Simulation summary

compound, space group, theory, V/N [Å³/atom]
LiSrP, "P6̄m2, No. 187", r2SCANh, 22.4